DFT results

r2SCAN+U gives NaBaCo2O4 (I-4, tetragonal) an E_f of -1.76 eV per atom.
DFT (r2SCAN) predicts that disodium ditungstate (I4/mmm, tetragonal) has an E_f of -2.18 eV per atom. Experiment gives Na2W2O7 (Cmce) a formation enthalpy of -2401 kJ/mol.
r2SCAN+rVV10 predicts that NaLiS (Pnma, orthorhombic) has a volume of 16.8 A^3/atom.
r2SCAN+rVV10 predicts that AgInOCl2 (Cmcm, orthorhombic) has an E_f of -1.27 eV per atom.
DFT (r2SCAN) gives SrZn2Sb2 (Pnma, orthorhombic) a density ρ of 5.79 g/cm3, an energy relative to the most stable decomposition products of 23 meV atom⁻¹ and a cohesion energy of 2.55 eV per atom.
DFT (r2SCAN) gives KTlO2 (R-3m, rhombohedral) a bulk elastic modulus of 85 GPa.
hybrid DFT (HSE06) gives Tl2PbTe2 (R-3m) a calculated smallest valence-to-conduction band separation at the same k-point of 0.28 eV.
DFT-PBE predicts that NaMnVF6 (P-31c) has a calculated smallest valence-to-conduction band separation at the same k-point of 0.30 eV.
r2SCAN+rVV10 gives Ba3Ir2O9 (R-3m) a calculated smallest valence-to-conduction band separation at the same k-point of 0.77 eV.
r2SCAN+U predicts that CrTa2O6 (P21/c) has a magnetic moment of 0.00 μ_B/atom.
hybrid DFT (HSE06) gives CsAuSe2 (P4/mbm) an E_f of -0.67 eV per atom.
DFT (r2SCAN) predicts that FeCr3S6 (P-1, triclinic) has an E_f of -0.90 eV per atom.
r2SCAN+U predicts that RbCr2F7 (P4/mmm, tetragonal) has an E_f of -3.06 eV per atom.
DFT-PBE predicts that Ta3Re2C3 (I4/mmm, tetragonal) has an E_f of -0.49 eV per atom.
DFT (r2SCAN) predicts that Y2PdSi3 (P6/mmm) has a density ρ of 5.24 g/cm3, an energy relative to the most stable decomposition products of -83 meV atom⁻¹, a cohesion energy of 5.35 eV per atom and a DOS at E_F of 0.35 per eV per atom.
r2SCAN+rVV10 predicts that CsAlSiO4 (P63) has an E_f of -3.06 eV per atom.